Calculated properties

Compound & Space group & System & Theory & Remark & Result \\
\hline
pristine TiN(100) compared to amorphous Si3N4 bearing NH2 (4.3 nm⁻²) and NH (4.3 nm⁻²) & - & initial uptake of RuO4 after the inhibitor isopropanol (100 Pa; a layer with a one-molecule gap in each cell wherever it stays), precursor supplied at 10 Pa & transition-state theory on r2SCAN+rVV10 (no better than guessing on published processes) & this method missed its lab check on sticking probabilities; first steps on ideal surfaces, not a film's selectivity; one patch of a glass that a learned potential made; the limits are for a further step that takes 1 s or no time; the slab has a lower form; this approach missed its lab check on selectivity; uptake on Si3N4 is rough; uptake on TiN(100) is rough & lower bound of log10 of the TiN(100)-to-Si3N4 uptake-rate ratio at 150 °C 7.5; lower bound of log10 of the TiN(100)-to-Si3N4 uptake-rate ratio at 250 °C 6.9; lower bound of log10 of the TiN(100)-to-Si3N4 uptake-rate ratio at 350 °C 6.4; upper estimate of the log10 relative uptake rate, TiN (100) versus Si3N4, at 150 °C 10.4; upper estimate of the log10 relative uptake rate, TiN (100) versus Si3N4, at 250 °C 9.2; upper estimate of the log10 relative uptake rate, TiN (100) versus Si3N4, at 350 °C 8.4 \\
a stack of monoclinic HfO2(001) between TiN(111) electrodes & - & - & DFT (PBEsol) & one small model of the interface & ΔN_Bader/A of the electrode (positive for electrons gained) -4.89 per nm² \\
C15 RbBi2 & - & DFT-r2SCAN optimised crystal structure & PBEsol + Boltzmann transport with a constant mean free path & the same calculation in r2SCAN missed its lab check; without dispersion, so weakly bound layers or chains may lie too far apart & apparent Hall density at T = 295 K based on the magnitude of the average RH 10.2 ×10²² cm⁻³; Hall mobility per nm of mean free path at 295 K 0.408 cm²/(V s) \\
periclase (magnesium oxide) & - & P replacing O, total spin moment of 0 μB in the +5 charge state and 1 μB in the +4 charge state & hybrid DFT (HSE06) & it has rearranged away from the named sites; one charge is never the lowest (negative U); an unsure charge correction; one vibration describes it poorly; such values missed their lab check & Huang–Rhys factor in charge state +5, starting from the geometry of charge state +4 50; accepting-mode phonon energy ħΩ for charge state +5, along the +5/+4 configuration coordinate 62 meV; Huang–Rhys factor in charge state +4, starting from the geometry of charge state +5 64; accepting-mode phonon energy ħΩ for charge state +4, along the +5/+4 configuration coordinate 28 meV \\
gaseous PtF6⁻ & - & doublet, anion of: platinum hexafluoride & ωB97X-D3(BJ) & - & Hirshfeld charge of the platinum atom 0.83 e; least positive fluorine partial atomic charge (Hirshfeld) -0.35 e; maximum F partial atomic charge (Hirshfeld) -0.28 e; Hirshfeld spin on Pt 0.62; lowest integrated spin density on a single F atom (Hirshfeld partitioning) -0.01; maximum Hirshfeld atomic spin population for F 0.10 \\
anatase titanium dioxide & I41/amd & Al replacing Ti, charge +1, spin 1, about Cs symmetry, nucleus: Ti with 6 O at 1.85 to 2.10 Å, 2.1 Å from the atom with the most spin & hybrid DFT (HSE06) & a lower, rearranged state exists & ⁴⁷Ti isotropic hyperfine coupling constant 1.68 MHz; ⁴⁷Ti anisotropic hyperfine coupling b (A∥ = a + 2b) -0.10 MHz; e²qQ/h of ⁴⁷Ti 24.3 MHz; EFG asymmetry (Vxx − Vyy)/Vzz 0.24; spin density integrated over the atom's Voronoi cell -0.023 electrons; site-projected net spin of s character (PAW sphere) -0.001 electrons \\
CO substituting for Se in freestanding monolayer 2H-WSe2 & - & - & dielectric-dependent range-separated hybrid r2SCAN & such values missed their lab check & trap level Et − Ev (-1/-2) 2.67 eV; trap depth Ec − Et (-1/-2) -0.09 eV; vacuum-referenced (-1/-2) charge transition level -3.10 eV \\
TiN(111), with a full layer of O in the places of the next N, and H on one O in three & - & surface O atom (bonded to 3 Ti; 0.1 Å below the adsorbate-free surface's top heavy atom) beside reacted 1,3-dimethylimidazol-2-ylidene (turned into C5H9N2 (with H from the slab, with no bond to the surface)), coverage 1.08 per nm² & r2SCAN on r2SCAN+rVV10 geometries & an idealized termination; other products may be lower & ground-state partial charge on O from Bader analysis -1.23 e \\
bare Mo(110) & - & reaction GaMe3 → GaMe2* + Me* (GaMe3 = trimethylgallium) at a full inhibitor layer of aniline (bound by aniline → C6H6N* + ½ H2; 2.6 per nm²), less one molecule per cell,, 1.54 nm² cell & optB88-vdW//r2SCAN+rVV10 & not checked against measurements & reaction energy with the products still adsorbed, referenced to the separated reactants -2.11 eV \\
the aqueous cleavage of the Si-N bond of Si(OH)F2-NHSiH3 (a cluster model of silicon nitride) by HF with H3O⁺ & - & 3 further explicit waters, etchant at 1 mol/L, its parts already together, associative path & ωB97M-V/SMD//B3LYP-D4 & this method missed its lab check; ωB97M-V's Si-N barriers are far below those from measured etch rates & gas-phase electronic component of the free-energy barrier at 25 °C 4.4 kJ/mol; ΔΔG‡_solv (continuum model, 25 °C) -15.2 kJ/mol; ZPE correction to the activation free energy at 25 °C 7.1 kJ/mol; thermal contribution to the activation enthalpy (excluding zero-point energy) at 25 °C 1.7 kJ/mol; entropic contribution (−TΔS‡) to the Gibbs free energy of activation at 25 °C 49.0 kJ/mol \\
aqueous conversion of [Mg(C2O4)(H2O)4] (octahedral, singlet, ligand bound by 2 carboxyl O) to [Mg(C2O4)(H2O)3] (trigonal bipyramidal, singlet, ligand bound by 2 carboxyl O) & - & balanced by liquid water; ligand, in any protonation state: oxalate & LC-ωPBE-D3(BJ)/SMD//B3LYP-D4 with no outer waters & not checked against measurements & standard Gibbs free energy change at 25 °C 9.8 kJ/mol \\
amorphous HfO2 on amorphous InGaZnO4 & - & Zn atom (bonded to 4 O at 1.88 to 2.16 Å; 6.1 Å into the amorphous InGaZnO4 from the interface) in a stack & PBEsol ΔSCF on HSE06 geometries & atoms' shifts narrowly missed their lab check; one small model of the interface & Zn 2p core-level shift with respect to the mean binding energy in the a-InGaZnO4 interior 0.33 eV; initial-state contribution to the Zn 2p core-level shift relative to the mean line inside the amorphous InGaZnO4 0.57 eV; Zn 2p binding-energy shift due to final-state effects (reference: average line inside the amorphous InGaZnO4 film) -0.24 eV \\
pristine NiSi(010) in the Pnma setting with b as the smallest lattice parameter & - & O atom (bonded to C, and to Si of the surface) of intact adsorbed CO2, 0.89 nm⁻² coverage & PBEsol ΔSCF on r2SCAN+rVV10 geometries & not checked against measurements; the thin slab distorts; the surface is metastable, as it has a lower form & O 1s core-level shift (CLS) from O bound to C in gas-phase CO2 after conversion to the vacuum scale by adding the adsorbate-free surface's work function -5.21 eV \\
c-boron nitride & - & B self-interstitial, charge +1, atom: B with 1 B at 1.43 Å and 2 N at 1.43 Å, part of the defect & r2SCAN ΔSCF & such values missed their lab check, which had only other elements & B 1s BE shift vs. pristine crystal -0.81 eV; initial-state term of ΔEB(B 1s) (defective minus perfect crystal) -0.82 eV; screening contribution to the B 1s binding-energy shift with respect to the pristine crystal 0.01 eV \\
gas-phase dissociative electron attachment e⁻ + GaMe3(OH2) → GaMe2(OH2) + CH3⁻ & - & - & ωB97M-V//ωB97X-D3(BJ) & not checked against measurements & 0 K thermochemical limit for the reaction 3.27 eV \\
amorphous InGaZnO4 & - & O atom (bonded to 1 In, 1 Ga and 1 Zn; 3.46 Å from the defect) at an O vacancy (charge 0; the missing O was bonded to 2 In, 1 Ga and 1 Zn; nearest metals In at 1.9 Å, Zn at 2.0 Å, Ga at 2.0 Å, In at 2.1 Å and Zn at 3.3 Å) & HSE06 on r2SCAN geometries & such values missed their lab check; a learned potential made the glass & ¹⁷O C_Q 4.90 MHz \\